First-principles data

Calculations on the reaction [C4H9S]* + HfCpCl3 → Cl* + [C4H9S]Hf(C5H5)Cl2 (HfCpCl3 = trichloro(cyclopentadienyl)hafnium) at a full inhibitor layer of butanethiol (bound by BuSH → C4H9S* + ½ H2; 5.7 per nm²) on clean Ru(0001) surface (lateral cell area 1.57 nm², under 10 Pa of gas) with transition-state theory on optB88-vdW//r2SCAN+rVV10 (remark: not checked against measurements; from a constrained structure, not a true saddle; with estimated vibrations) yield an Arrhenius activation energy E_a with the adsorbed state as initial state, T = 250 °C of 4.53 eV, a decadic logarithm of the rate coefficient in s⁻¹ for reaction out of the adsorbed state at 250 °C of -31.6 and a lg of the reactive collision probability at the surface at 250 °C of -44.3.

Calculations on a B interstitial defect in Al1 As1 (ground-state configuration along the migration path) with HSE06 (remark: a rival form or path lies close; not checked against measurements) yield a charge-state +1 relaxation volume, Fermi level pinned to the valence band edge of 19.3 Å3 and a relaxation volume of the defect with charge +1, electron chemical potential at the CBM of 15.9 Å3.

With r2SCAN+rVV10, we obtain for a wurtzite AlN(0001) capacitor with shorted IrAl(110) electrodes (8 cation planes thick, CsCl-type IrAl strained to fit the film, abrupt single-domain model, at the interface that the polarization points toward) (remark: not checked against measurements; the electrode is strained by up to 5.8%) a number of contacts per unit area between film Al and electrode Ir atoms of 12.0 per nm², a smallest interatomic separation between film-side Al and electrode-side Ir of 2.52 Å, an average Al(film)–Ir(electrode) bond length of 2.79 Å, an interfacial density of contacts between film Al and electrode Al atoms of 4.8 per nm², a shortest Al(film)–Al(electrode) distance of 2.74 Å and a ⟨d⟩ of Al(film)–Al(electrode) contacts of 2.80 Å.

Calculations on the reaction SiH3(nBu) → SiH2(nBu)* + H* (SiH3(nBu) = butylsilane) on pristine (100) surface of TiN (surface cell area 1.16 nm²) with rev-vdW-DF2//r2SCAN+rVV10 (remark: not checked against measurements) yield an E(adsorbed products) − E(separated reactants) of -0.31 eV.

Calculations on a Si dangling bond back-bonded to three O atoms near the SiO2/Si(001) interface (3.1 Å into the amorphous SiO2 from interface 1, total charge +1, reaction: Si-H + H on an anion → bare Si + H2) with HSE06 + transition-state theory with a kT/h prefactor (remark: one path at one site in one model; the H2 is bound to the site; this method missed its lab check) yield a decadic logarithm of the forward rate constant in 1/s, corrected for zero-point energy, at 125 °C of 0.3, a decadic logarithm of the forward rate constant in 1/s, corrected for zero-point energy, at 400 °C of 5.7, a log10 k_−1 (k_−1 in s⁻¹, reverse step, ZPE-corrected) at 125 °C of 10.4 and a log10 k_−1 (k_−1 in s⁻¹, reverse step, ZPE-corrected) at 400 °C of 11.6.

Calculations on vacant O site near the boundary between non-crystalline ZrO2 and non-crystalline SiO2 (1.2 Å into the amorphous ZrO2 from interface 1, total charge +1, reaction: H in the O vacancy → the vacancy + H on a nearby anion) with HISS + transition-state theory with a kT/h prefactor (remark: one path at one site in one model; an end point may not be fully relaxed; more than one step, with one saddle converged; the products have a lower arrangement; not checked against measurements) yield a log10 k_−1 (k_−1 in s⁻¹, reverse step, ZPE-corrected) at 125 °C of 10.8 and a log10 k_−1 (k_−1 in s⁻¹, reverse step, ZPE-corrected) at 400 °C of 11.9.

Calculations on H2S over Pt(111) partly covered by a (2×2) O adlayer of one-quarter monolayer in fcc threefold hollows (non-dissociative adsorption, θ = 0.94 nm⁻²) with vdW-DF2 yield a shortest bond length between an S atom of the adsorbate and an Pt atom of the surface of 2.48 Å.

With a collision-limit estimate on CCSD(T)//PBE0-D3(BJ), we obtain for the gas-phase reaction AlEt3(PH3) → AlEt3 + PH3 (remark: not checked against measurements) a maximum possible log10 k∞ at 200 °C, k∞ in s⁻¹ of 12.2.

Calculations on acetylacetone (enol) adsorbed on bare Ge(100), with buckled dimers (p(2×2)) (non-dissociative adsorption, θ = 0.78 nm⁻²) with r2SCAN+rVV10 yield a shortest bond length between an C atom of the adsorbate and an Ge atom of the surface of 2.05 Å, a shortest bond length between an O atom of the adsorbate and an Ge atom of the surface of 1.87 Å, a largest C-O bond length change upon adsorption of 0.116 Å, a largest C-C bond length change upon adsorption of 0.114 Å and a largest O-H bond length change upon adsorption of -0.066 Å.

With r²SCAN, we obtain for the Σ7 (321)[-111] symmetric tilt grain boundary in bcc W a minimum W-W internuclear distance of 2.55 Å.

With PW6B95-D3(BJ)//ωB97X-D3(BJ), we obtain for the protonolysis reaction SiH2Cl2(g) + HN(CH3)2(g) → SiHCl2N(CH3)2(g) + H2(g) an enthalpy of reaction at 298 K of -66.8 kJ/mol.

Calculations on a vacancy of C next to a vacancy of Si in 3C-SiC (space group F-43m) (3C polytype, charge +1, spin 3/2, about C3v symmetry, nucleus: Si with 4 C at 1.85 to 1.89 Å, 1.85 Å from the atom with the most spin, mean of 3 alike) with DD-PBE0 on HSE06 geometries (remark: a state with opposed spins is lower; not HSE06's ground state) yield a spin-up minus spin-down electron count in the atom's Voronoi cell of 0.011 electrons.

With B2GP-PLYP-D3(BJ)//ωB97X-D3(BJ), we obtain for the gas-phase dissociative electron attachment e⁻ + Hf(OMe)3(SMe) → Hf(OMe)3⁻ + SMe (remark: not checked against measurements) a thermochemical reaction threshold ΔE(0 K) of 3.57 eV.

Calculations on F interstitial migration in Mo (space group Im-3m, No. 229) (p(HF) = p(H2) = 1 bar, assuming a dilute solution and no compound formation) with RPBE + harmonic transition-state theory on rescaled r2SCAN geometries and vibrations (remark: not checked against measurements) yield a log₁₀[Φ/(atoms m⁻¹ s⁻¹)] at 100 °C of -47.7, a log₁₀[Φ/(atoms m⁻¹ s⁻¹)] at 400 °C of -18.6 and a log₁₀[Φ/(atoms m⁻¹ s⁻¹)] at 800 °C of -5.1.

With GGA-PBEsol, we obtain for Cl-for-Ru substitution at the CSL interface of RuAl(110) and TiN(111) (N-terminated) (1.64 nm² of interface per solute atom, surface cell ratio 13:21, relative rotation 11.3°, residual TiN strain 1.7% / -1.2%) (remark: the same calculation in r2SCAN missed its lab check; an idealized interface, with no sites tried inside the TiN) a solute-induced change in the work of separation per solute atom in the Rice-Wang model, solute on the TiN side after fracture (negative = embrittling) of -1.30 eV.

With optB86b-vdW, we obtain for bilayer SnSe2 in antiparallel alignment as it slides from the AbC AcB to the AbC BaC configuration (anion positions in capital letters, lowest atomic plane first) (remark: the same calculation in r2SCAN+rVV10 missed its lab check; sensitive to the choice of valence shells) a shear soliton width (Frenkel-Kontorova model) of 3.03 nm.

Calculations on Br⁻ production by DEA to gas-phase AlClBr2 with AlClBr as the neutral fragment with CCSD(T)//ωB97X-D3(BJ) (remark: not checked against measurements) yield a thermochemical reaction threshold ΔE(0 K) of 0.96 eV.

With r2SCAN on HSE06 geometries, we obtain for Ni on Si's site in diamond cubic Si (space group Fd-3m) (charge -2, spin 1, about C3v symmetry, nucleus: Si with 1 Ni at 2.26 Å and 3 Si at 2.33 to 2.34 Å, 2.26 Å from the atom with the most spin) (remark: rough, as it's sensitive to the k-mesh; the isotropic part lacks core polarization) an isotropic hyperfine constant a(²⁹Si) of 11.5 MHz and an anisotropic part b of the silicon-29 hyperfine interaction (where A∥ = a + 2b) of -0.28 MHz.

Calculations on an isolated pair of neutral Be and Tc atoms (lowest electronic state found, relative to the separate atoms) with scalar-relativistic LDA (remark: not checked against measurements) yield an interaction energy at a separation of 0.35 Å of 1023.9 eV, an interaction energy at a separation of 0.4 Å of 719.5 eV, an interaction energy at a separation of 0.45 Å of 517.4 eV, an interaction energy at a separation of 0.5 Å of 380.6 eV, an interaction energy at a separation of 0.6 Å of 218.0 eV and an interaction energy at a separation of 0.7 Å of 130.1 eV.

Calculations on the gas-phase dissociative electron attachment e⁻ + LaCl2(NMe2) → LaCl(NMe2) + Cl⁻ with r2SCAN-D4//ωB97X-D3(BJ) (remark: not checked against measurements) yield a thermochemical reaction threshold ΔE(0 K) of 1.75 eV.

With r2SCAN+rVV10, we obtain for wurtzite ZnO with Al on 8.33% of the cation sites and compensating vacancies on 4.17% of the cation sites (stress-free, one quasi-random Zn42Al4O48 cell) (remark: this method missed its lab check) an optical dielectric constant normal to the c-axis of 4.04 and a high-frequency relative permittivity ε_∞ along c of 4.11.

Calculations on atomic O adsorbed on amorphous Si3N4 with 4.3 F and 4.3 NH per nm² (0.86 adsorbates per nm²) with r2SCAN+rVV10 (remark: one small patch, and a learned potential made the glass; the surface is metastable, as it has a lower form; a bond of the surface opens) yield a shortest bond length between an O atom of the adsorbate and an Si atom of the surface of 1.60 Å.

Calculations on Y substituting for Al paired with O substituting for N at the 180° domain wall on (11-20) in wurtzite AlN (armchair-type inversion boundary, defect complex of charge +1 at fractional coordinates (0.333, 0.667, 0) and (-0.333, 0.333, 0) of the nonpolar parent phase, one per 107 Å² of wall) with PBEsol on r2SCAN+rVV10 geometries (remark: not checked against measurements; uncorrected for its images' field, which can attract the wall) yield a binding energy of the defect to the domain wall, positive for attraction of 0.140 eV and an abs(ΔE) between the two domains of 0.000 eV.

Calculations on an extra Cu atom in amorphous SiOₓ with x = 1.5 (charge -1, Fermi level at mid-gap, mean over cells' lowest sites) with DD-PBE0 on r2SCAN geometries (remark: not checked against measurements; the glass is a bond-switching model; the glass settled further in some cells) yield a solution energy (atomic Cu reference) of 0.22 eV.